Relaxed structures from a DFT study of gaseous CoCp(chd); name: (1,3-cyclohexadiene)(cyclopentadienyl)cobalt

They can include metastable forms and fragments. An ion may have rearranged or come apart. Learned potentials proposed many of the starting structures.

The neutral form of CoCp(chd) (11 C, 1 Co and 13 H atoms, singlet), relaxed in ωB97X-D3(BJ):
25
pbc="F F F"
Co 0.095 -0.437 0.292
C -1.12 -1.849 1.194
C -1.564 -1.555 -0.141
C -0.508 -1.878 -1.031
C 0.591 -2.369 -0.245
C 0.194 -2.382 1.12
H -1.698 -1.689 2.104
H -2.532 -1.136 -0.414
H -0.515 -1.754 -2.113
H 1.561 -2.679 -0.634
H 0.814 -2.683 1.965
C -0.742 2.188 -0.528
C 0.437 1.827 -1.449
C 1.277 0.731 -0.814
C 1.617 0.766 0.571
C 0.526 1.103 1.425
C -0.698 1.341 0.733
H -0.729 3.261 -0.263
H -1.701 2.01 -1.04
H 0.07 1.471 -2.425
H 1.066 2.711 -1.659
H 2.004 0.251 -1.479
H 2.562 0.388 0.971
H 0.595 0.995 2.511
H -1.605 1.366 1.348

The cation of CoCp(chd) (11 C, 1 Co and 13 H atoms, charge +1, doublet), relaxed in ωB97X-D3(BJ):
25
pbc="F F F"
Co -0.019 -0.347 0.174
C -0.765 -1.967 1.328
C -1.648 -1.598 0.244
C -0.958 -1.807 -0.981
C 0.375 -2.185 -0.661
C 0.472 -2.326 0.775
H -1.013 -1.931 2.389
H -2.684 -1.277 0.35
H -1.353 -1.629 -1.982
H 1.172 -2.395 -1.375
H 1.366 -2.621 1.325
C -0.634 2.08 -0.762
C 0.71 1.648 -1.407
C 1.57 0.794 -0.495
C 1.473 0.842 0.894
C 0.2 1.199 1.477
C -0.857 1.489 0.617
H -0.671 3.176 -0.649
H -1.483 1.819 -1.411
H 0.54 1.106 -2.349
H 1.308 2.533 -1.68
H 2.463 0.344 -0.937
H 2.26 0.427 1.529
H 0.037 1.047 2.547
H -1.861 1.578 1.04

The anion of CoCp(chd) (11 C, 1 Co and 13 H atoms, charge -1, doublet), relaxed in ωB97X-D3(BJ):
25
pbc="F F F"
Co 0.016 -0.411 0.308
C -0.722 -2.179 1.459
C -1.695 -1.779 0.511
C -1.106 -1.873 -0.792
C 0.209 -2.415 -0.638
C 0.458 -2.577 0.745
H -0.85 -2.192 2.543
H -2.693 -1.399 0.735
H -1.601 -1.648 -1.738
H 0.922 -2.596 -1.443
H 1.388 -2.933 1.193
C -0.598 2.145 -0.936
C 0.863 1.938 -1.386
C 1.538 0.828 -0.593
C 1.459 0.867 0.825
C 0.198 1.306 1.369
C -0.843 1.539 0.437
H -0.842 3.23 -0.95
H -1.287 1.67 -1.658
H 0.901 1.71 -2.467
H 1.417 2.894 -1.259
H 2.448 0.401 -1.039
H 2.263 0.517 1.483
H 0.014 1.28 2.449
H -1.855 1.68 0.841
